1. MoSi2 in I4/mmm, gallium-on-silicon substitution (Ga_Si): PBEsol + defect scattering theory (remark: not checked against measurements; only the initial slope, as a whole at.% may add far less; may not be converged with the cell's size) residual resistivity in the dilute limit (averaged over directions) 9.74 μΩ cm per at.%
2. process AlH(NH2)2(g) + e⁻ → Al(NH2)2(g) + H⁺(g) + 2e⁻: r²SCAN-D4//ωB97X-D3(BJ) (remark: not checked against measurements) thermochemical threshold energy at 0 K 17.15 eV
3. amorphous SiO2 with 4.1 OH/nm², reaction O-H* + Hf(OiPr)4 → O-Hf(OiPr)3* + iPrOH (Hf(OiPr)4 = tetraisopropoxohafnium) at a full inhibitor layer of bis(dimethylamino)dimethylsilane (bound by SiMe2(NMe2)2 + H* → SiC4H12N* + C2H7N; 2.1 per nm²), less one molecule per cell,, 1.45 nm² cell: r²SCAN+rVV10 (remark: not checked against measurements; one patch of a glass that a learned potential made; the reference layer relaxed to a lower form; the separated products may be too high; the slab has a lower form) reaction energy (from the separated reactants to the separated products) -0.81 eV
4. single gas-phase pair of neutral Cu and Hf atoms, lowest electronic state found, the interaction energy over the bare nuclei's repulsion: scalar-relativistic r²SCAN (remark: not checked against measurements; lacks spin-orbit coupling, which matters here) screening function (1 Å apart) 0.00468, screening function (1.1 Å apart) 0.00313, screening function (1.2 Å apart) 0.00208, screening function (1.3 Å apart) 0.00137, screening function (1.4 Å apart) 0.000900, screening function (1.5 Å apart) 0.000578
5. amorphous In-Ga oxide (In:Ga = 3:1), O atom (neighbours Ga at 1.89 Å (which has 3 O), In at 2.22 Å (5 O), In at 2.27 Å (6 O), In at 2.36 Å (5 O); 2.65 Å from the defect) at an O vacancy (charge +1; the missing O was bonded to 3 In and 1 Ga; nearest metals Ga at 1.8 Å, In at 2.3 Å, In at 2.4 Å, In at 3.2 Å and In at 3.7 Å): LAK on r²SCAN geometries (remark: not checked against measurements; a learned potential made the glass; it may ionize in a larger cell; this form is never the stable one in HSE06) isotropic ¹⁷O hyperfine coupling -87.0 MHz, principal ¹⁷O hyperfine value (smallest in size) -76.0 MHz, principal ¹⁷O hyperfine value (middle in size) -76.0 MHz, principal ¹⁷O hyperfine value (largest in size) -109 MHz
6. monoclinic HfO2 in P21/c, interstitial B, charge +1, C1 symmetry: r²SCAN mean distance from B to 2 O neighbours (for the defect's B) 1.418 Å, net spin moment 0 μB
7. clean GaN(0001)-2×2 with Ga adatoms, neutral Ge atom on Ga's site, 1.05 nm² cell: HSE06-D3(BJ)//r²SCAN+rVV10 (remark: r2SCAN+rVV10 missed its lab check; the polar slab has an unscreened field) segregation energy from the fifth atomic layer to an adatom's place (negative if favourable) -2.14 eV, segregation energy from the fifth atomic layer to the top atomic layer (a site that bears an adatom) (negative if favourable) -1.40 eV, segregation energy from the fifth atomic layer to the top atomic layer (a threefold site) (negative if favourable) -0.92 eV, segregation energy from the fifth atomic layer to the third atomic layer (negative if favourable) -0.51 eV
8. aqueous cleavage of the Al-O bond of Al(OH)2(H2O)-OSi(OH)3 (a cluster model of a silicate of Al) by NH2OH (by its O), 3 further explicit waters, etchant at 1 mol/L, a path on which the metal first binds the new group: ωB97M-V/SMD//B3LYP-D4 (remark: this method missed its lab check; the metal has fewer neighbors than in many solids, so may react far more easily than its film; the metal may hold too few waters; ωB97M-V's barriers on metals are below measured ones; forms with a further bridge, which can be much lower, were left out) gas-phase electronic part of the Gibbs energy barrier at 25 °C 98.6 kJ/mol, continuum solvation part of the Gibbs energy barrier at 25 °C -43.7 kJ/mol, zero-point part of the Gibbs energy barrier at 25 °C -3.8 kJ/mol, thermal enthalpy part of the Gibbs energy barrier at 25 °C -4.7 kJ/mol, entropic (-TΔS) part of the Gibbs energy barrier at 25 °C 9.6 kJ/mol
9. single gas-phase pair of neutral C and Cl atoms, lowest electronic state found, the interaction energy over the bare nuclei's repulsion: scalar-relativistic r²SCAN (remark: not checked against measurements) screening function (0.1 Å apart) 0.527, screening function (0.125 Å apart) 0.463, screening function (0.15 Å apart) 0.412, screening function (0.2 Å apart) 0.333, screening function (0.25 Å apart) 0.270, screening function (0.3 Å apart) 0.217
10. gaseous IrCp(C2Me2), name: (2-butyne)(cyclopentadienyl)iridium: ωB97M-V//ωB97X-D3(BJ) (remark: not checked against measurements) vertical ionization energy 7.54 eV, adiabatic ionization energy 7.18 eV, adiabatic electron affinity 0.01 eV, anion vertical detachment energy 0.23 eV
11. CH3CH2CH3 adsorbed on Al/Ir-terminated IrAl(110): optB88-vdW//rev-vdW-DF2 (remark: the same calculation in rev-vdW-DF2 missed its lab check on binding energies) harmonic free energy of adsorption at 10 Pa (200 °C) 0.66 eV, harmonic free energy of adsorption at 10 Pa (300 °C) 0.88 eV, harmonic free energy of adsorption at 10 Pa (400 °C) 1.10 eV
12. W in Im-3m, interstitial H, in the lowest form on its migration path: r²SCAN (remark: the same calculation in PBEsol missed its lab check) lowest principal value of the elastic dipole (positive if it expands the crystal) 5.2 eV, middle principal value of the elastic dipole (positive if it expands the crystal) 5.4 eV, highest principal value of the elastic dipole (positive if it expands the crystal) 5.4 eV